Simulation summary

a 2-atom Sn cluster on monolayer 1T-PtSe2, unreacted with the surface by DFT (PBEsol) (remark: the same calculation in r2SCAN+rVV10 missed its lab check) → relative energy of the upright or heaped isomer with respect to the flat-lying isomer 0.92 eV
a 6-atom Ni cluster on bare CoSi2(111), ending in a Si-Co-Si trilayer, unreacted with the surface by RPBE (remark: the same calculation in r2SCAN+rVV10 missed its lab check; a larger cell may hold a lower, longer shape; rests on an intact structure that is metastable against reacting with the surface; the flat form isn't level) → relative energy of the upright or heaped isomer with respect to the flat-lying isomer 1.83 eV
Sb_6 on single-layer MoTe2, no chemical reaction with the support by r²SCAN+rVV10 (remark: this method missed its lab check; the flat form isn't level) → relative energy of the upright or heaped isomer with respect to the flat-lying isomer -1.83 eV
Nb 3-atom cluster supported on TiN(111) with a complete NH layer occupying the next layer of N sites, no chemical reaction with the support by DFT (PBEsol) (remark: the same calculation in r2SCAN+rVV10 missed its lab check; rests on an intact structure that is metastable against reacting with the surface; an idealized termination) → relative energy of the upright or heaped isomer with respect to the flat-lying isomer 1.88 eV
Al_6 on a bare (110)-oriented rutile TiO2 substrate, no chemical reaction with the support by DFT (PBEsol) (remark: the same calculation in r2SCAN+rVV10 missed its lab check; a much lower form counts as reacted only by a slightly stretched bond; rests on an intact structure that is metastable against reacting with the surface; the program warned about an electronic state; depends on the slab's thickness; the flat form isn't level) → relative energy of the upright or heaped isomer with respect to the flat-lying isomer -1.65 eV
a 6-atom Zn cluster on bare β-Si3N4(0001), unreacted with the surface by r²SCAN+rVV10 (remark: this method missed its lab check; the surface is metastable, as it has a lower form; the flat form isn't level) → relative energy of the upright or heaped isomer with respect to the flat-lying isomer 0.95 eV
In_6/(2×1)-O/W(110) (θ_O = 0.5 ML, O at 3-fold hollow sites), no chemical reaction with the support by r²SCAN+rVV10 (remark: this method missed its lab check; a larger cell may hold a lower, longer shape; the flat form isn't level) → relative energy of the upright or heaped isomer with respect to the flat-lying isomer 0.34 eV
cluster of 5 Sb atoms on adsorbate-free Si(100) in the p(2×2) buckled-dimer reconstruction, no chemical reaction with the support by r²SCAN+rVV10 (remark: this method missed its lab check) → relative energy of the upright or heaped isomer with respect to the flat-lying isomer 0.63 eV
cluster of 3 Sn atoms on Rh(111), no chemical reaction with the support by RPBE (remark: the same calculation in r2SCAN+rVV10 missed its lab check) → relative energy of the upright or heaped isomer with respect to the flat-lying isomer 2.07 eV
a 4-atom In cluster on monolayer 1T-SnS2, unreacted with the surface by DFT (PBEsol) (remark: the same calculation in r2SCAN+rVV10 missed its lab check) → relative energy of the upright or heaped isomer with respect to the flat-lying isomer 0.24 eV